Calculated properties

When scandium zirconium nitride (Sc$_{3}$ZrN$_{4}$) [No. 65] is calculated with HSE06, the average DOS within approximately ±0.4 eV of the Fermi level is 0.133 states/eV per atom.
When N$_\text{C}$ (next to 5 Nb and 1 Ti) in titanium niobium tungsten carbide (TiNb$_{2}$WC$_{2}$) [No. 6] (substitution level 1/8) is calculated with vdW-DF3-opt2, the average DOS within approximately ±0.4 eV of the Fermi level is 0.492 states/eV per atom.
When neutral Al$_\text{Y}$ in LaYZnAl intermetallic [No. 216] (32 atoms/cell) is calculated with r²SCAN, the average DOS within approximately ±0.4 eV of the Fermi level is 0.662 states/eV per atom.
We ran r2SCAN+SOC on TaW$_{3}$S$_{7}$Se [No. 6] and found that its average DOS within approximately ±0.4 eV of the Fermi level is 0.238 states/eV per atom.
When Ru$_\text{Ir}$ in lithium strontium iridium oxide (LiSr$_{3}$IrO$_{6}$) [No. 167] (substitution level 1/4) is calculated with r²SCAN, the average DOS within approximately ±0.4 eV of the Fermi level is 0.244 states/eV per atom, the spin polarization near the Fermi level is -94.66 %, the total magnetization of the cell is 9 Bohr magnetons and the largest local magnetic moment (spin contribution) is 1.736 Bohr magnetons.
We ran r²SCAN on neutral Sc$_\text{Nb}$ in Sc$_{2}$NbZn intermetallic [No. 123] (32 atoms/cell) and found that its average DOS within approximately ±0.4 eV of the Fermi level is 0.863 states/eV per atom.
When platinum silicide (Pt$_{2}$Si$_{3}$) [No. 194] is calculated with v2-sregTM, the average DOS within approximately ±0.4 eV of the Fermi level is 0.278 states/eV per atom.
We ran HSE06 on yttrium zirconium nitride (YZr$_{3}$N$_{4}$) [No. 221] and found that its average DOS within approximately ±0.4 eV of the Fermi level is 0.240 states/eV per atom.